Calculated properties

At the r2SCAN+rVV10 level, P-3m1 Ag2F(01-11) on a Fm-3m Ni(100) substrate shows a work per unit area to separate the interface into two free surfaces of 2.28 J/m², a shortest interfacial contact distance of 2.03 Å and a Φ(film) − Φ(substrate) of -0.24 eV.
At the r2SCAN meta-GGA level, BaSi6 on GaN(10-10) shows an interfacial energy of 0.19 J/m².
At the r2SCAN+rVV10 level, P-4m2 HgCdTe2(100) [zincblende (110)] on an I4/m Ba2CaWO6(112) substrate shows a work per unit area to separate the interface into two free surfaces of 0.70 J/m², a shortest interfacial contact distance of 2.16 Å and a potential step due to the interface dipole of 0.84 eV.
At the r2SCAN meta-GGA level, the Si(100)/MgPd interface shows an interfacial energy of 0.39 J/m².
According to r2SCAN+rVV10 with HSE06 band edges, P63/mmc Ru(0001) on a Fm-3m CaS(100) substrate (remark: this method failed a lab check: a barrier's change between two metals on one substrate) has an E_c − E_F at the interface of 0.50 eV and an E_F − E_v at the interface of 2.89 eV.
According to r2SCAN+rVV10 with HSE06 band edges, Im-3m Mo(110) on a Pnma YScO3(100) substrate (remark: this method failed a lab check: a barrier's change between two metals on one substrate) has an E_c − E_F at the interface of 1.93 eV and an E_F − E_v at the interface of 4.37 eV.
According to r2SCAN+rVV10, P-6m2 MoP(10-10) on P6322 CaTa4O11(10-12) has a shortest interfacial contact distance of 1.63 Å and a potential step due to the interface dipole of 0.83 eV.
According to r2SCAN meta-GGA, the 6H-SiC(0001)/MoIr interface has an interfacial energy of 1.26 J/m².
According to r2SCAN+rVV10, the interface between Ni(001) and PbWO4(101) (remark: this method failed a lab check: a work of adhesion's change between two substrates) has a reversible work per unit area to separate the interface into two free surfaces of 1.02 J/m², a work of adhesion (capped at twice the metal surface energy) of 1.02 J/m² and a Young contact angle θ_Y of 131 °.
According to r2SCAN with hybrid band edges, the LaN0.14O1.29/4H-SiC interface (remark: a learned potential made the glass; this method failed a lab check: barrier for electrons) has a ΔE_c (insulator relative to the semiconductor) of 0.221 eV.
According to r2SCAN+rVV10, Pm-3m NdZn(110) on I41/amd TiO2(101) has a shortest interfacial contact distance of 2.23 Å and a potential step due to the interface dipole of -1.57 eV.
According to r2SCAN+rVV10 with HSE06 band edges, the ZrSiTe/1L ZrS2 junction (remark: this method failed a lab check: a barrier's change between two contacts, against spectra) has an E_c − E_F at the interface of 0.282 eV and an E_F − E_v at the interface of 1.704 eV.
According to r2SCAN with hybrid band edges, the Lu0.7Hf0.3O1.65/GaN interface (remark: a learned potential made the glass) has a ΔE_v (barrier for holes) of 1.243 eV.
At the r2SCAN+rVV10 level, Fm-3m ScS(100) on an I-42d MgGeAs2(001) substrate (remark: this method failed a lab check: work of separation) shows a work per unit area to separate the interface into two free surfaces of 1.04 J/m².
According to r2SCAN+rVV10, Pnma Ni2Ge(101) on a P21/c La2Si2O7(001) substrate (remark: this method failed a lab check: work of separation) has a work per unit area to separate the interface into two free surfaces of 0.93 J/m².
At the r2SCAN meta-GGA level, the Co3Ru/ZrO2 interface (remark: a learned potential made the glass) shows a workfunction of the detached gate metal of 4.396 eV and an unrelaxed work of adhesion of 1.999 J/m².